First-principles data

Task: estimate the TASK result for interstitial C near the interface of SiO2 on the polar faces of 4H-SiC (model 3) (0.6 Å into the amorphous SiO2 from interface 2, the C face, (000-1), of 4H-SiC against SiO2, bonded to 1 C + 1 O at charge +2, bonded to 1 C + 1 H + 1 O + 1 Si at charge -2) (remark: one site in one model; includes a wider rearrangement of the stack; the same calculation in HSE06 missed its lab check).
Answer: effective U for charge state +1 -0.69 eV

Task: estimate the r2SCAN meta-GGA result for H_i near the amorphous-SiO2/β-Ga2O3(-201) heterointerface (5.2 Å into the β-Ga2O3 from interface 1, bonded to 1 O at charge +1, bonded to 1 Ga at charge -1) (remark: one site in one model; the H stays a proton, with its electrons on the stack's own atoms; its depth differs with its charge; the same calculation in HSE06 missed its lab check).
Answer: effective U for charge state 0 -1.66 eV

Task: estimate the r2SCAN meta-GGA result for an In vacancy near the interface of HfO2 on In-terminated InAs(001) (6.7 Å into the InAs from interface 2, the lower cation-terminated (001) face of InAs against HfO2, at a site bonded to 4 As) (remark: one site in one model; the defect moves or rebonds away from this site; a broken-symmetry spin state; the same calculation in HSE06 missed its lab check).
Answer: effective U for charge state 0 -0.12 eV and effective U for charge state -1 -0.37 eV

Task: estimate the TASK result for interstitial hydrogen near the SiO2-on-Si0.75Ge0.25(110) interface, Si0.75Ge0.25 strained to Si (on the a-SiO2 side, 1.3 Å from interface 1, bonds: 1 O at charge +1, 1 Si at charge -1) (remark: one site in one model; its rebonding leaves an atom further out short of a bond; the same calculation in HSE06 missed its lab check).
Answer: effective U for charge state 0 0.19 eV

Q: What does HSE06 hybrid DFT give for H interstitial close to the Si(001)/Si2N2O interface (depth 1.0 Å in Si (interface 1), bonded to 1 Si in charge state +1 and to 1 Si in charge state -1) (remark: one site in one model; includes a wider rearrangement of the stack; its depth differs with its charge; this method missed its lab check)?
A: The effective U for charge state 0 is -2.38 eV.

Q: What does HSE06 hybrid DFT give for As-on-Ga substitution close to the Al2O3/In0.5Ga0.5As(001) interface, In0.5Ga0.5As cation-terminated (9.3 Å into the In0.5Ga0.5As from interface 2, the lower cation-terminated (001) face of In0.5Ga0.5As against Al2O3, at a site bonded to 4 As) (remark: one site in one model; this method missed its lab check)?
A: The effective U for charge state +1 is 0.31 eV.

Task: estimate the TASK result for a Ga vacancy near the SiO2 interface on both polar faces of Al0.25Ga0.75N (d = 5.8 Å from interface 1 on the Al0.25Ga0.75N side, metal-polar Al0.25Ga0.75N (0001) contacting SiO2, 4×N coordination) (remark: one site in one model; the defect moves or rebonds away from this site; not converged with the cell's size; an unsure charge correction; a broken-symmetry spin state; the same calculation in HSE06 missed its lab check).
Answer: effective U for charge state +2 -0.56 eV

Task: estimate the r2SCAN meta-GGA result for a V_As defect in the vicinity of the interface between HfO2 and the Ga-terminated (001) surface of GaAs (GaAs side of interface 1 (upper cation-terminated (001) face, against HfO2), 7.6 Å deep, coordinated by 4 Ga) (remark: one site in one model; includes a wider rearrangement of the stack; the same calculation in HSE06 missed its lab check).
Answer: effective U for charge state -1 0.70 eV

Q: What does TASK give for In_Hf defect near the interface between amorphous HfO2 and the amorphous In3GaZn2O8 beneath it (d = 5.6 Å from interface 2 into a-HfO2, local coordination 6 × O) (remark: one site in one model; involves a charge at which the stack's own anions bond to each other; the same calculation in HSE06 missed its lab check)?
A: The effective U for charge state 0 is -0.26 eV.

Q: What does r2SCAN meta-GGA give for O interstitial defect in the vicinity of the monoclinic HfO2(001)/a-SiO2 interface (5.1 Å into the monoclinic HfO2 from interface 2, bonded to 3 Hf + 1 O at charge +2, bonded to 3 Hf at charge -2) (remark: one site in one model; the defect moves or rebonds away from this site; not converged with the cell's size; the same calculation in HSE06 missed its lab check)?
A: The effective U for charge state +1 is -0.07 eV.

Q: What does TASK give for interstitial N near the interface of SiO2 on Si3N4 (5.9 Å into the amorphous Si3N4 from interface 1, bonded to 3 Si at charge +1, bonded to 3 Si at charge -1) (remark: one site in one model; the defect moves or rebonds away from this site; the same calculation in HSE06 missed its lab check)?
A: The effective U for charge state 0 is 1.00 eV.

Task: estimate the HSE06 hybrid DFT result for interstitial O near the interface of amorphous La2O3 on amorphous SiO2 (3.3 Å into the amorphous La2O3 from interface 1, bonded to 3 La + 1 O at charge 0, bonded to 4 La at charge -2) (remark: one site in one model; the defect moves or rebonds away from this site; not converged with the cell's size; this method missed its lab check).
Answer: effective U for charge state -1 -1.12 eV

Q: What does HSE06 hybrid DFT give for a missing oxygen atom near the interface of o-Hf0.5Zr0.5O2(100) on a-Al2O3 (0.8 Å into the orthorhombic Hf0.5Zr0.5O2 from interface 1, at a site bonded to 1 Al + 1 Hf + 1 Zr) (remark: one site in one model; this method missed its lab check)?
A: The effective U for charge state +1 is 0.14 eV.

Q: What does r2SCAN meta-GGA give for interstitial H near the interface of HfO2/SiO2 on Si(001) (0.5 Å into the amorphous SiO2 from interface 4, the lower (001) face of Si against SiO2, bonded to 1 O at charge +1, bonded to 1 Si at charge -1) (remark: one site in one model; its rebonding leaves an atom further out short of a bond; its depth differs with its charge; the same calculation in HSE06 missed its lab check)?
A: The effective U for charge state 0 is -1.11 eV.

Task: estimate the HISS result for interstitial-type O defect near the boundary of non-crystalline HfO2 on non-crystalline InGaZnO4 (0.0 Å into amorphous HfO2 from interface 1, bonded to 2 O at charge +2 and to 1 Ga + 1 Hf + 1 Zn at charge -2) (remark: one site in one model; includes a wider rearrangement of the stack; the defect moves or rebonds away from this site; not converged with the cell's size; its depth differs with its charge; the same calculation in HSE06 missed its lab check).
Answer: effective U for charge state -1 -3.68 eV

Q: What does HSE06 hybrid DFT give for an N vacancy near the interface of Al2SiO5 on GaN(0001) (1.5 Å into the GaN from interface 1, the Ga face, (0001), of GaN against Al2SiO5, at a site bonded to 4 Ga) (remark: one site in one model; the defect moves or rebonds away from this site; includes a wider rearrangement of the stack; not converged with the cell's size; this method missed its lab check)?
A: The effective U for charge state +2 is -0.60 eV and the effective U for charge state +1 is 1.36 eV.

Q: What does r2SCAN meta-GGA give for interstitial O near the interface of SiO2 on GaN(1-100) (0.5 Å into the amorphous SiO2 from interface 1, bonded to 2 Si at charge 0, bonded to 2 Si at charge -2) (remark: one site in one model; the defect moves or rebonds away from this site; not converged with the cell's size; the same calculation in HSE06 missed its lab check)?
A: The effective U for charge state -1 is -0.55 eV.

Task: estimate the HSE06 hybrid DFT result for the H interstitial near the interface between HfO2/SiO2 and Si0.75Ge0.25(001) strained to Si (1.4 Å into amorphous SiO2 from interface 1, the upper Si0.75Ge0.25(001) face against SiO2, bonded to 2 Si at charge +1 and to 1 Si at charge -1) (remark: one site in one model; its rebonding leaves an atom further out short of a bond; its depth differs with its charge; this method missed its lab check).
Answer: effective U for charge state 0 0.33 eV

Q: What does HSE06 hybrid DFT give for Zn_Al defect near the interface between amorphous Al2O3 and the amorphous InGaZnO4 beneath it (d = 0.4 Å from interface 2 into a-Al2O3, local coordination 4 × O) (remark: one site in one model; involves a charge at which the stack's own anions bond to each other; not converged with the cell's size; this method missed its lab check)?
A: The effective U for charge state 0 is -0.13 eV.

Task: estimate the r2SCAN meta-GGA result for a vacant Si site near the boundary between Si4O5N2 and a Si(001) substrate (7.7 Å on the Si side of interface 1, site bonded to 4 Si atoms) (remark: one site in one model; a nearby site is lower; a lower state of another sort isn't counted; a broken-symmetry spin state; the same calculation in HSE06 missed its lab check).
Answer: effective U for charge state +1 0.22 eV and effective U for charge state 0 0.62 eV